Computed values

AgAuNi2 [Pmm2] by WC => net spin moment 0.17 μ_B/atom
ordered Ta0.5Nb0.5C [P-6m2] by GGA-PBEsol => formation energy from the elements -0.44 eV/atom
cubic TiCaO3 by GGA-PBEsol => computed smallest direct gap 2.331 eV [experiment: TiCaO3 (orthorhombic perovskite, Pnma): smallest direct gap = 3.5 eV (Gamma-Gamma, approximate)]
InGaSb2 [Cm] by GGA-PBE (remark: doubtful: it includes the strain energy of another functional's geometry) => formation energy from the elements -0.12 eV/atom
MgCo6Ge6 [P6/mmm] by GGA-PBE => density of states N(E) averaged over approximately EF ± 0.4 eV 0.601 states/eV per atom
fluorite-type LuH2 [Fm-3m] by r²SCAN => bulk elastic modulus 97 GPa
ordered Cs0.5Rb0.5Cl0.5I0.5 [P4mm], -3.6% biaxial strain in the (001) plane by GGA-PBEsol => strain along the (001) plane normal 4.626 %
Ge2V2Te5 [P-3m1] by rev-vdW-DF2 => mass per unit volume 6.340 g/cm³, ⟨dNN⟩ 2.822 Å, a 4.036 Å, c-axis length 16.44 Å, mean distance between the vanadium site and the 6 closest atoms 2.796 Å
Mn2Sb [P4/nmm], +2.25% shear strain between [001] and [110] by LDA (remark: not the ground state) => density of states N(E) averaged over approximately EF ± 0.2 eV 1.127 states/eV per atom, spin polarization ratio near the Fermi energy 5.51 %, highest spin magnetic moment among all atomic sites 2.692 μB [experiment: unstrained Mn2Sb (Cu2Sb type, P4/nmm): ordered moment = 3.87 μB (for Mn, Mn II site)]
Ba3GeO5 [I4/mcm], +1% biaxial strain in the (001) plane by GGA-PBE => volume per atom 18.1 Å³/atom
cubic SrZrO3 [Pm-3m], at 5 GPa by PET-OMat-S (machine-learned potential) (remark: without LO-TO splitting) => highest Γ-point phonon frequency 580 cm-1
Hg3Mg3BeS7 [R3m] by PET-OMat-S (machine-learned potential) => elastic constant C44 16.83 GPa